Simulation summary

Q: What does B3LYP-D4/C-PCM give for the second transition state in the aqueous cleavage of the Ge-Ge bond of Ge(OH)F2-GeH3 (a cluster model of germanium) by water (3 further explicit waters, in pure water, associative path; at this point: Ge-Ge breaks)?
A: The germanium–germanium separation along the bond to the leaving group is 3.667 Å and the imag. freq. (abs. value) is 40 1/cm.

Task: estimate the B3LYP-D4/C-PCM result for the second transition state in the aqueous cleavage of the Ge-Ge bond of GeH3-GeH3 (a cluster model of germanium) by NH2O⁻ (3 further explicit waters, etchant at 1 mol/L, direct path with no adduct; at this point: Ge-O forms and H transfer).
Answer: germanium–germanium separation along the bond to the leaving group 4.395 Å, imag. freq. (abs. value) 1358 1/cm, forming Ge–O bond distance 2.255 Å and angle between the forming bond and the leaving-group bond 42 deg

Task: estimate the B3LYP-D4/C-PCM result for the first intermediate in the aqueous cleavage of the Ge-Ge bond of Ge(GeH3)(OH)2-GeH3 (a cluster model of germanium) by F⁻ (6 further explicit waters, etchant at 1 mol/L, associative path; at this point: adduct).
Answer: germanium–germanium separation along the bond to the leaving group 2.443 Å, interatomic distance between Ge and F in the new bond 2.149 Å and ∠(new bond, bond to LG) 87 deg

Task: estimate the B3LYP-D4/C-PCM result for the second transition state in the aqueous oxidation of the Ge-Ge bond of Ge(OH)2F-GeH3 (a cluster model of germanium) by H2O2 (3 further explicit waters, etchant at 1 mol/L, multistep oxidation; at this point: Ge-O forms, Ge-Ge breaks, O-O breaks and H transfer).
Answer: germanium–germanium separation along the bond to the leaving group 2.558 Å and imag. freq. (abs. value) 498 1/cm